DFT results

## Co$_{6}$W$_{7}$ [R-3m, #166]
MACE-MPA-0 (machine-learned potential) results
formation energy: -0.04 eV per atom

## AlPdZrLi [F-43m, #216], Ta dopant on a Zr site, on 1 of 8 sublattice sites
WC results
remark: doubtful: it includes the strain energy of another functional's geometry
substitution energy: 1.71 eV

## 15R-silicon carbide [R3m, #160], Cd dopant on a Si site (site 5 of 5), on 1 of 35 sublattice sites
LDA results
net spin moment of the cell: 1.968 μB
largest spin moment on one atom: 0.116 μB

## Ta$_{2}$Ti$_{3}$C$_{4}$ [C2/m, #12], Pb dopant on a Ta site, on 1 of 6 sublattice sites
PBEsol results
substitution energy: 5.25 eV

## Ag4CuIn [P4/mmm], neutral Ag vacancy (12-fold site), 24-atom cell
r2SCAN results
density of states within about 0.4 eV of the Fermi level: 0.303 states/eV per atom

## PdSeO$_{3}$ (palladium selenite) [C2/m, #12]
MS0 results
remark: doubtful: differences from other cells or methods may come from unequal k-meshes, smearings or other settings
hole mass (harmonic mean over directions): 2.928 m_e

## FeSn (iron monostannide), slab cut parallel to the (10-11) plane, t ≈ 8 Å, outermost Sn atoms replaced with Pb
LDA results
density of states within about 0.2 eV of the Fermi level: 1.091 states/eV per atom
spin polarisation near the Fermi level: -36.97 %
largest spin moment on one atom: 2.155 μB

## Al$_{2}$Ag$_{2}$SSe$_{3}$ [C2, #5]
PBEsol results
bulk modulus: 51 GPa

## ordered Mg$_{0.5}$Cd$_{0.5}$Te(110) surface [Pmc2$_{1}$, #26], slab thickness = 15.8 Å
TASK results
ionization energy: 5.88 eV

## Li2O [Fm-3m], Ni substituting for Li, 1 in 32
r2SCAN+rVV10 results
net spin moment of the cell: 1 μB
largest spin moment on one atom: 0.921 μB

## Zn$_{7}$Ag$_{2}$ [P-31m, #162], neutral Ag vacancy defect, zinc-rich, 27 atoms/cell
BEEF-vdW results
remark: doubtful: it includes the strain energy of another functional's geometry
formation energy: 0.22 eV

## AuYbSb(10-10) surface [P6$_{3}$mc, #186], slab thickness = 8.1 Å
SCAN+rVV10 results
remark: doubtful: it includes the strain energy of another functional's geometry
surface energy: 1.19 J/m²

## MgCdSeTe [R3m], Bi substituting for Cd, 1 in 16
PBEsol results
remark: doubtful: the moment doesn't fit the electron count, so bands are partly filled on this k-mesh
net spin moment of the cell: 0.750 μB
largest spin moment on one atom: 0.176 μB

## Mo$_{3}$W$_{2}$Ta [P4/mmm, #123]
LDA results
density of states within about 0.4 eV of the Fermi level: 0.507 states/eV per atom

## MoAl5 [C2/c]
vdW-DF3-opt1 results
density of states within about 0.4 eV of the Fermi level: 0.268 states/eV per atom

## Rb$_4$CaCdSn$_2$ [C2/m, monoclinic]
r2SCAN results
remark: doubtful: the gap is so narrow that the bands may be crossed or inverted
calculated band gap: 0.02 eV

## D022 niobium trialuminide, Cd dopant on a Nb site, Cd doping level: 11.1%
r2SCAN results
lattice constant a: 3.871 Å
lattice constant c: 8.533 Å
mean distance from the doped site to its 12 nearest neighbours: 2.881 Å
change in volume per atom: 1.414 %

## RhFe$_{2}$Ti, slab cut parallel to the (110) plane, t ≈ 8 Å, outermost Fe atoms replaced with Os
BLYP results
density of states within about 0.2 eV of the Fermi level: 1.006 states/eV per atom
spin polarisation near the Fermi level: -12.13 %
largest spin moment on one atom: 2.571 μB

## V$_{3}$TiS$_{8}$ [Immm, #71]
optB86b-vdW+SOC results
density of states within about 0.4 eV of the Fermi level: 0.705 states/eV per atom

## Y2Ni2Al3Ga [Cm]
r2SCAN results
density of states within about 0.4 eV of the Fermi level: 0.404 states/eV per atom
shear modulus (Hill average): 61.73 GPa
Young's modulus (Hill average): 152.9 GPa
energy of mixing from YNiGa2 and YNiAl2 in the Cmcm structure: -1.060 meV/atom
Poisson's ratio (Hill average): 0.239
longitudinal speed of sound in a polycrystal: 5.843 km/s

## Ni$_{2}$Pd$_{2}$Pt$_{2}$Fe$_{4}$CoMn [Pm, #6]
PBEsol results
volume: 12.6 Å³ per atom

## Zn$_{7}$CaO$_{8}$ [P3m1, #156], Li dopant on a Zn site (site 1 of 3), Li doping level: 7.14%
r2SCAN results
lattice constant a: 6.597 Å
lattice constant c: 5.251 Å
mean distance from the doped site to its 4 nearest neighbours: 2.032 Å
change in volume per atom: -0.855 %

## Ag$_{3}$Mg$_{4}$ [R-3, #148]
vdW-DF-cx results
remark: doubtful
density of states within about 0.4 eV of the Fermi level: 0.317 states/eV per atom

## AlCuPtMn, slab cut parallel to the (110) plane, film thickness ~11 Å
HISS results
magnetic moment: 1.12 μB per atom